Formula	System	Theory	Remark	Result
Ni(Me-amd)2 adsorbed on Al-terminated NiAl(100)	Me-amd: N,N'-dimethylacetamidinate	rev-vdW-DF2	some starts fell apart, so it may be short-lived	change in zero-point vibrational energy (ZPVE) upon adsorption 0.04 eV; Bader charge on the adsorbate (net) -3.67 e; work-function difference between the surface with and without the adsorbate, one adsorbate per 1.49 nm² -1.03 eV; maximum harmonic vibrational wavenumber of the adsorbate 3074 cm⁻¹
Al(N(CH3)2)I2 adsorbed on Al/Cu-terminated θ-CuAl2(101)	-	rev-vdW-DF2	-	change in zero-point vibrational energy (ZPVE) upon adsorption 0.02 eV; Bader charge on the adsorbate (net) -0.26 e; work-function difference between the surface with and without the adsorbate, one adsorbate per 1.41 nm² 0.10 eV; maximum harmonic vibrational wavenumber of the adsorbate 3011 cm⁻¹
AlI3 adsorbed on Al/Cu-terminated η2-CuAl(001) (axes b < c < a)	-	rev-vdW-DF2	-	change in zero-point vibrational energy (ZPVE) upon adsorption 0.01 eV; Bader charge on the adsorbate (net) -0.42 e; work-function difference between the surface with and without the adsorbate, one adsorbate per 1.23 nm² 0.59 eV; maximum harmonic vibrational wavenumber of the adsorbate 353 cm⁻¹
SiHI3 adsorbed on the Co/Si-terminated CoSi2(110) surface	-	rev-vdW-DF2	some starts fell apart, so it may be short-lived	change in zero-point vibrational energy (ZPVE) upon adsorption 0 eV; Bader charge on the adsorbate (net) 0.13 e; work-function difference between the surface with and without the adsorbate, one adsorbate per 1.21 nm² -0.89 eV; maximum harmonic vibrational wavenumber of the adsorbate 2152 cm⁻¹
CH2CCHC(CH2)OH adsorbate on a Ni/Si-terminated NiSi(010) slab (bulk axes b < a < c)	-	rev-vdW-DF2	-	change in zero-point vibrational energy (ZPVE) upon adsorption 0.08 eV; Bader charge on the adsorbate (net) -1.51 e; work-function difference between the surface with and without the adsorbate, one adsorbate per 1.16 nm² -0.77 eV; maximum harmonic vibrational wavenumber of the adsorbate 3630 cm⁻¹